WAsBi [I4/mmm, tetragonal] by SCAN+rVV10 → density of states within about 0.2 eV of the Fermi level 0.665 states/eV per atom
PdPbI6 [R-3m], -0.75% biaxial strain in the (0001) plane by r²SCAN-L (remark: doubtful: the average over energy may be far from the value at the Fermi level itself, and can even change the other way) → density of states within about 0.2 eV of the Fermi level 0.485 states/eV per atom
Sc5Fe4Cu [P4/mmm, tetragonal] by PBEsol → density of states within about 0.2 eV of the Fermi level 1.056 states/eV per atom, spin polarisation near the Fermi level -45.24 %, largest spin moment on one atom 1.048 μB
Sc4P3S [Cmmm, orthorhombic], +0.8% equibiaxial strain in (100) by vdW-DF-C09 → density of states within about 0.2 eV of the Fermi level 0.215 states/eV per atom, energy relative to the unstrained cell 1.631 meV/atom, mean in-plane stress, positive in tension 1.724 GPa
V5Al4 [I4/mmm] by r²SCAN → density of states within about 0.2 eV of the Fermi level 0.527 states/eV per atom
Ca6AlSnO2 [Fm-3m, cubic] by SOGGA → density of states within about 0.2 eV of the Fermi level 0.621 states/eV per atom
EuCa6 [R-3, rhombohedral], -1.2% equibiaxial strain in (0001) by HSE06 (remark: doubtful: the average over energy may be far from the value at the Fermi level itself, and can even change the other way) → density of states within about 0.2 eV of the Fermi level 1.009 states/eV per atom
CaSmPd2As2 [P-3m1, trigonal] by WC → density of states within about 0.2 eV of the Fermi level 1.369 states/eV per atom, spin polarisation near the Fermi level 72.63 %, largest spin moment on one atom 5.438 μB
TaIr5 [C2/m, monoclinic] by r²SCAN → density of states within about 0.2 eV of the Fermi level 0.811 states/eV per atom, shear modulus (Hill average) 204.2 GPa, Young's modulus (Hill average) 512.8 GPa, Poisson's ratio (Hill average) 0.256, longitudinal speed of sound in a polycrystal 5.377 km/s, transverse speed of sound in a polycrystal 3.080 km/s
LaIr2Zn2 [I4/mmm], +3.6% shear strain between [100] and [001] by r²SCAN+SOC → density of states within about 0.2 eV of the Fermi level 0.457 states/eV per atom
Nb2WCo4Ag [Pmmm, orthorhombic] by TM → density of states within about 0.2 eV of the Fermi level 0.906 states/eV per atom
B2 VRu [Pm-3m], -1.2% uniaxial strain along [111] by r²SCAN → density of states within about 0.2 eV of the Fermi level 1.548 states/eV per atom, mean Fermi velocity 3.200 10⁵ m/s, energy relative to the unstrained cell 1.709 meV/atom, uniaxial stress, positive in tension -3.530 GPa